Simulation summary

Compound & Space group & System & Method & Remark & Formation energy [eV] \\
\hline
SrZrTeO6 & P312 & neutral Zr interstitial, 27-atom cell, from the pure elements & SevenNet-l3i5 (machine-learned potential) & - & -3.88 \\
Pb$_6$SnSSe$_6$ & Cm, #8 & neutral Pb vacancy (VPb) (site 4 of 6), relative to the pure elements, supercell of 42 atoms & r2SCAN+rVV10 & doubtful: it includes the strain energy of another functional's geometry & 2.06 \\
PtAuBi$_6$ & C2/m, #12 & neutral Au vacancy (VAu), relative to the pure elements, supercell of 32 atoms & HSE & doubtful: it includes the strain energy of another functional's geometry & 0.54 \\
K$_3$AlO$_3$ & C2/m, #12 & neutral K vacancy (VK) (site 2 of 3), relative to the pure elements, supercell of 28 atoms & r2SCAN+rVV10 & - & 3.55 \\
Ir3RhAl6 & P3m1 & neutral Ir vacancy (site 2 of 3), 30-atom cell, from the pure elements & PET-OMat-S (machine-learned potential) & - & 1.70 \\
Ti$_2$CGe MAX phase & P6$_3$/mmc, #194 & neutral C vacancy (VC), relative to the pure elements, supercell of 32 atoms & r²SCAN & doubtful & 3.25 \\
Ba8Sb5Te & I-4 & neutral Te-on-Sb antisite (site 1 of 2), 28-atom cell, from the pure elements & optB88-vdW & doubtful: it includes the strain energy of another functional's geometry & -1.76 \\
HfCo$_4$Zn$_8$ & C2/m, #12 & neutral H in an interstitial position (H$_{\mathrm{i}}$), relative to the pure elements, supercell of 26 atoms & SevenNet-l3i5 (machine-learned potential) & - & -0.31 \\
Pb$_3$Cd$_3$S$_4$Se$_2$ & Cm, #8 & neutral Cd vacancy (VCd) (next to 4 S), relative to the pure elements, supercell of 36 atoms & GGA-PBEsol & - & 2.04 \\
Zr$_3$Pt$_2$AuAl$_3$ & P31m, #157 & neutral Au on the Al site (AuAl), relative to the pure elements, supercell of 54 atoms & GGA-PBEsol & - & 0.34 \\
ordered NbAs$_{0.25}$P$_{0.75}$ & Pmm2, #25 & neutral Nb vacancy (VNb) (site 6 of 6), relative to the pure elements, supercell of 32 atoms & PET-MAD-S 1.6+D3(BJ) (machine-learned potential) & - & 3.82 \\
Co2Pt & Pnma & neutral Pt vacancy, 24-atom cell, Co-rich & GGA-PBEsol & - & 2.20 \\
K$_2$LiAs & Cmcm, #63 & neutral As vacancy (VAs), relative to the pure elements, supercell of 32 atoms & r2SCAN+D4 & doubtful & 3.68 \\
YPd5Si & P4/mmm & neutral Pd vacancy (11-fold site), 28-atom cell, from the pure elements & HSE & doubtful: it includes the strain energy of another functional's geometry & 2.18 \\
ordered Hf$_{0.25}$Zr$_{0.75}$Sb$_{0.5}$As$_{0.5}$ & P3m1, #156 & neutral Zr vacancy (VZr) (site 3 of 3), relative to the pure elements, supercell of 32 atoms & BEEF-vdW & doubtful: it includes the strain energy of another functional's geometry & 2.49 \\
Zr5TiN6 & C2/m & neutral Ti-on-Zr antisite (site 3 of 3), 36-atom cell, from the pure elements & GGA-PBEsol & - & 0.32 \\
Zr$_6$FeAl$_2$ & P$\bar{6}$2m, #189 & neutral Al on the Zr site (AlZr) (14-fold site), relative to the pure elements, supercell of 27 atoms & PET-OMat-S (machine-learned potential) & - & -0.23 \\
Pt$_5$Ge & C2/m, #12 & neutral Pt vacancy (VPt) (next to 2 Ge and 10 Pt), Pt-rich limit, 36-atom supercell & MS-PBEl & doubtful: it includes the strain energy of another functional's geometry & 0.90 \\
SrScSb & P4/nmm & neutral Sc-on-Sb antisite, 24-atom cell, from the pure elements & optB88-vdW & doubtful: it includes the strain energy of another functional's geometry & 3.93 \\
ordered AlP$_{0.125}$As$_{0.625}$Sb$_{0.25}$ & Cm, #8 & neutral Al vacancy (VAl) (site 5 of 8), relative to the pure elements, supercell of 32 atoms & AM05 & doubtful: it includes the strain energy of another functional's geometry & 2.46 \\
CrAs2 & Pnn2 & neutral Cu interstitial, 36-atom cell, As-rich & SCAN+rVV10 & doubtful: it includes the strain energy of another functional's geometry & 2.07 \\
Y$_2$AgAl$_8$ & P4/mmm, #123 & neutral Ag on the Al site (AgAl) (site 3 of 3), relative to the pure elements, supercell of 33 atoms & GGA-PBEsol & - & -0.28 \\
Ga$_2$Al$_4$N$_5$As & Cm, #8 & neutral Al on the Ga site (AlGa) (next to 4 N), relative to the pure elements, supercell of 24 atoms & r2SCAN+rVV10+SOC & doubtful: it includes the strain energy of another functional's geometry & -1.74 \\
Y$_2$MnNi$_3$Ga$_4$ & P$\bar{4}$m2, #115 & neutral Ga vacancy (VGa) (site 2 of 3), relative to the pure elements, supercell of 30 atoms & MACE-MPA-0 (machine-learned potential) & - & 1.90 \\